{"compound": "tetragonal intermetallic Ta4Mo3", "space_group": "I4/mmm, tetragonal", "method": "WC", "reflectance at 589 nm [%]": 56.32, "refractive index at 589 nm": 3.523, "extinction coefficient at 589 nm": 3.436, "refractive index at 193 nm": 0.972, "extinction coefficient at 193 nm": 2.977}
{"compound": "monoclinic ScBiSb2S3Te3", "space_group": "Pm, monoclinic", "method": "rev-vdW-DF2", "reflectance at 589 nm [%]": 57.91, "refractive index at 589 nm": 5.196, "extinction coefficient at 589 nm": 3.315, "refractive index at 193 nm": 1.078, "extinction coefficient at 193 nm": 1.467}
{"compound": "trigonal ordered In0.75Al0.25P0.5Sb0.5", "space_group": "P3m1, trigonal", "method": "LDA", "reflectance at 589 nm [%]": 42.03, "refractive index at 589 nm": 4.400, "extinction coefficient at 589 nm": 1.097, "refractive index at 193 nm": 0.858, "extinction coefficient at 193 nm": 2.270}
{"compound": "cubic NbCo2Si (niobium cobalt silicide)", "space_group": "Fm-3m, cubic", "method": "r²SCAN", "reflectance at 589 nm [%]": 46.40, "extinction coefficient at 589 nm": 0.861, "refractive index at 193 nm": 1.741, "extinction coefficient at 193 nm": 2.380}
{"compound": "tetragonal intermetallic CoTi3Cu4", "space_group": "P4mm, tetragonal", "method": "r²SCAN", "reflectance at 589 nm [%]": 60.88, "refractive index at 589 nm": 2.670, "extinction coefficient at 589 nm": 3.719, "refractive index at 193 nm": 1.021}
{"compound": "monoclinic YWAs3 (yttrium tungsten arsenide)", "space_group": "P21/m, monoclinic", "system": "-0.5% (001) biaxial strain", "method": "PBEsol", "reflectance at 589 nm [%]": 39.27, "refractive index at 589 nm": 2.623, "extinction coefficient at 589 nm": 2.037, "refractive index at 193 nm": 1.541, "extinction coefficient at 193 nm": 1.732}
{"compound": "orthorhombic Fe4Co3PtB4 (iron cobalt platinum boride)", "space_group": "Amm2, orthorhombic", "method": "MS1", "reflectance at 589 nm [%]": 55.28, "refractive index at 589 nm": 3.549, "extinction coefficient at 589 nm": 3.325, "refractive index at 193 nm": 1.768, "extinction coefficient at 193 nm": 1.967}
{"compound": "AgVS2", "space_group": "P63/mmc", "method": "r²SCAN", "reflectance at 589 nm [%]": 33.49, "refractive index at 589 nm": 2.433, "extinction coefficient at 589 nm": 1.687, "refractive index at 193 nm": 1.263, "extinction coefficient at 193 nm": 1.987}
{"compound": "cubic Pd6Cu2B (palladium copper boride)", "space_group": "Fm-3m, cubic", "system": "+2% (001) biaxial strain", "method": "r²SCAN", "reflectance at 589 nm [%]": 62.74, "refractive index at 589 nm": 2.155, "extinction coefficient at 589 nm": 3.631, "refractive index at 193 nm": 1.443, "extinction coefficient at 193 nm": 1.472}
{"compound": "orthorhombic intermetallic SrMg2Ag", "space_group": "Cmcm, orthorhombic", "method": "r²SCAN", "reflectance at 589 nm [%]": 59.38, "refractive index at 589 nm": 2.312, "extinction coefficient at 589 nm": 3.434, "refractive index at 193 nm": 0.666, "extinction coefficient at 193 nm": 1.231}
{"compound": "cubic intermetallic Nb8Ta3AlMo4", "space_group": "Pm-3m, cubic", "method": "BEEF-vdW", "reflectance at 589 nm [%]": 59.42, "refractive index at 589 nm": 3.130, "extinction coefficient at 589 nm": 3.714, "refractive index at 193 nm": 0.869, "extinction coefficient at 193 nm": 2.671}
{"compound": "HfZrNi2Au2Al2", "space_group": "P3m1", "method": "r²SCAN", "reflectance at 589 nm [%]": 45.43, "refractive index at 589 nm": 3.587, "extinction coefficient at 589 nm": 2.291, "refractive index at 193 nm": 1.657, "extinction coefficient at 193 nm": 2.066}
{"compound": "cubic MgSn3C (magnesium tin carbide)", "space_group": "Pm-3m, cubic", "method": "PBEsol", "reflectance at 589 nm [%]": 91.13, "refractive index at 589 nm": 0.728, "extinction coefficient at 589 nm": 5.461, "refractive index at 193 nm": 0.373, "extinction coefficient at 193 nm": 1.908}
{"compound": "α-WB", "space_group": "I41/amd", "method": "PBEsol", "reflectance at 589 nm [%]": 63.11, "refractive index at 589 nm": 3.723, "extinction coefficient at 589 nm": 4.250, "refractive index at 193 nm": 2.174, "extinction coefficient at 193 nm": 2.588}
{"compound": "stannite-type Cu2HgSnSe4", "system": "+2.4% (001) biaxial strain", "method": "PBEsol", "reflectance at 589 nm [%]": 29.29, "refractive index at 589 nm": 2.869, "extinction coefficient at 589 nm": 1.123, "refractive index at 193 nm": 1.877, "extinction coefficient at 193 nm": 1.964}
{"compound": "NiAuAg4", "space_group": "P4/mmm", "method": "PBEsol", "reflectance at 589 nm [%]": 71.73, "refractive index at 589 nm": 1.604, "extinction coefficient at 589 nm": 3.989, "refractive index at 193 nm": 0.990, "extinction coefficient at 193 nm": 1.446}